Simulation summary

DFT (PBEsol) run on Pb2Sn2S2TeSe in #6, (3,3) superlattice finished: mean nearest-neighbour (NN) distance of tellurium for a coordination number of 6 = 3.133 angstrom, mean nearest-neighbour (NN) distance of selenium for a coordination number of 6 = 3.028 angstrom
DFT (PBE) run on ordered CdTe0.5Se0.5 in #12 finished: mean nearest-neighbour (NN) distance of tellurium for a coordination number of 6 = 3.059 angstrom
DFT (PBEsol) run on Ge4S2TeSe in #6, (2,2) superlattice finished: mean nearest-neighbour (NN) distance of tellurium for a coordination number of 6 = 2.919 angstrom, mean nearest-neighbour (NN) distance of selenium for a coordination number of 6 = 2.809 angstrom